DFT results

adsorbate-free β-Si$_3$N$_4$(0001), O atom (in CHO; bonded to C, and to Si of the surface) of reacted HCOOH (split into OH (on Si) and CHO (on N and Si)), adsorbed at an areal density of 0.67/nm²; r2SCAN on r2SCAN+rVV10 geometries (remark: the surface is metastable, as it has a lower form; other products may be lower; less sure, as electrons probably drifted into a level that the hole pulls down); Bader charge of O (with the core hole, counting its charge) -0.78 e; adsorbate's gain of Bader electrons with the core hole (which overstates the charge transfer) 0.48
monoclinic HfO2 [P21/c], In on Hf's site next to S on O's site, in its lowest form at each charge; HSE (remark: not checked against measurements); change in formation energy at a hydrostatic volume change of -1.5% (charge -1, Fermi level at the valence band top) 173 meV; change in formation energy at a hydrostatic volume change of +1.5% (charge -1, Fermi level at the valence band top) -185 meV; change in formation energy at -2% biaxial strain in the (001) plane (charge -1, Fermi level at the valence band top) 679 meV; change in formation energy at +2% biaxial strain in the (001) plane (charge -1, Fermi level at the valence band top) -591 meV; change in formation energy at -1% strain under uniaxial stress along [100] (charge -1, Fermi level at the valence band top) 69 meV; change in formation energy at +1% strain under uniaxial stress along [100] (charge -1, Fermi level at the valence band top) -77 meV
W [Im-3m], ordered alloy with Ga on 1 of 16 W sites, neutral W15Ga cell of symmetry Pm-3m, in tension along [100], other stresses relaxed; r²SCAN; volume change (at 15% tensile strain) 4.3 %; volume change (at 17.5% tensile strain) 4.3 %
an extra Cu atom in amorphous La2Si2O7, charge +1, mean over cells; r2SCAN+rVV10 on r2SCAN geometries (remark: not checked against measurements; a learned potential made the glass); barrier to migrate 10 Å from its lowest site 1.46 eV
Si–C scission (cluster: Si(OH)$_3$-CH$_3$, model for: low-k OSG, etchant: aq. HF$_2$⁻), extra explicit waters: 2, etchant: 1 M, mechanism: direct (no adduct), path: alternative to the lowest found; r2SCAN-D4/SMD//B3LYP-D4 (remark: this method missed its lab check); Gibbs energy barrier at 25 °C (largest rise from the reactants or any minimum reached first) 148.6 kJ/mol
a-InGaZnO (In:Ga:Zn = 2:3:1), H atom (neighbours Ga at 1.65 Å (which has 4 O), In at 2.29 Å (5 O); nearest O at 2.63 and 2.63 Å) at an O vacancy holding one H (charge 0; as H on metal; the missing O was bonded to 2 In and 2 Ga; nearest metals Ga at 2.0 Å, Ga at 2.0 Å, In at 2.5 Å, In at 2.5 Å and In at 3.5 Å); LAK on r2SCAN geometries (remark: not checked against measurements; a learned potential made the glass; this form is never the stable one in HSE06); isotropic ¹H hyperfine coupling 92 MHz; principal ¹H hyperfine value (smallest in size) 85.0 MHz; principal ¹H hyperfine value (middle in size) 87.0 MHz; principal ¹H hyperfine value (largest in size) 103 MHz
amorphous Ga-Zn oxide (Ga:Zn = 5:1), Ga atom (bonded to 5 O; 3.36 Å from the defect) at an O vacancy holding one H (charge -1; as H on metal; the missing O was bonded to 3 Ga; nearest metals Ga at 1.6 Å, Ga at 2.1 Å, Ga at 2.2 Å, Zn at 3.2 Å and Ga at 3.6 Å); r²SCAN (remark: not checked against measurements; a learned potential made the glass; metals trap two of the electrons; without the cell's charged background, about 0.2 eV higher per unit of positive charge; with the core hole its sign may differ); initial-state Ga 1s binding-energy shift (relative to its element's mean in the defect-free film) -0.41 eV; initial-state Ga 1s binding-energy shift (relative to the same atom without the defect) -0.35 eV
dissociation of adsorbed SiH$_4$ into adsorbed SiH$_3$ and H on the Br-covered, Si-terminated Mo$_3$Si(110) surface (7.4 Br nm⁻²), simulation cell of 1.35 nm² in the surface plane; rev-vdW-DF2 (remark: this method missed its lab check on clean surfaces' barriers; it binds differently on the clean surface); energy of the transition state less that on the clean surface, both relative to the gas 1.69 eV
ordered Hf$_{0.5}$Zr$_{0.5}$O$_2$ [No. 7], $\mathrm{Sr_{Hf}}$, polar orthorhombic phase, Hf and Zr in alternate (001) planes, charge -1, spin 1/2, about C1 symmetry, nucleus: O with 1 Hf at 2.08 Å, 1 O at 2.08 Å, 1 Zr at 2.10 Å and 1 Sr at 2.34 Å, with the most spin; HSE (remark: this charge is never the stable one); isotropic ¹⁷O hyperfine coupling a -54.8 MHz; axial ¹⁷O hyperfine coupling b (A∥ = a + 2b) -96.7 MHz; quadrupole coupling eQVzz/h of ¹⁷O -10.0 MHz; field-gradient asymmetry η 0.38; net spin on the atom (in its Voronoi cell) 0.599 electrons; net s spin on the atom (in its PAW sphere) 0.011 electrons
amorphous hydrogenated silicon with 10 at.% hydrogen content (simulated as H$_{12}$Si$_{108}$), reaction Si-H + HBr → Si-Br + H2 of one molecule with one Si-H bond, a single Si–H bond, 1.5 Å, chosen for a low product, whose attacked Si has 1 H and 3 Si nearest neighbours and whose leaving H has 1 Si; r2SCAN+rVV10 (remark: this method missed its lab check on reaction energies; a learned potential made the glass; some cells of the glass have a lower form); reaction energy (from the free gas and the empty glass, with the by-product removed to the gas, negative if favourable) -0.99 eV
Ni$_3$Si [No. 221], $\mathrm{Al_{Si}}$; RPBE on r2SCAN geometries (remark: not checked against measurements); solution energy (against bulk Al and bulk Si) 0.00 eV
a-InGaZnO (In:Ga:Zn = 2:1:3), O atom (bonded to 3 In and 2 Zn; 2.71 Å from the defect) at an O vacancy (charge 0; the missing O was bonded to 1 In and 3 Zn; nearest metals In at 1.4 Å, Zn at 1.9 Å, Zn at 2.0 Å, Zn at 2.2 Å and Zn at 3.2 Å); r²SCAN (remark: not checked against measurements; a learned potential made the glass; with the core hole its sign may differ); initial-state O 1s binding-energy shift (relative to its element's mean in the defect-free film) -0.08 eV; initial-state O 1s binding-energy shift (relative to the same atom without the defect) 0.32 eV